Computed values

* gas-phase reaction Mg(hfac)2 → Mg(hfac) + hfac, hfac: hexafluoroacetylacetonato: PBE0-D3(BJ) d_reactant(Mg-O), leaving ligand 1.950 Å, total bond order to the leaving ligand (Wiberg-Mayer analysis) 0.31, net Bader charge on the leaving group in the reactant -0.89 e, bond snapping energy (electronic, unrelaxed fragments) 580 kJ mol⁻¹
* gas-phase reaction Mg(dmamp)2 → Mg(dmamp) + dmamp, dmamp: 1-dimethylamino-2-methyl-2-propoxo: PBE0-D3(BJ) d_reactant(Mg-O), leaving ligand 1.879 Å, d_reactant(Mg-N), leaving ligand 2.171 Å, total bond order to the leaving ligand (Wiberg-Mayer analysis) 0.36, net Bader charge on the leaving group in the reactant -0.86 e, bond snapping energy (electronic, unrelaxed fragments) 512 kJ mol⁻¹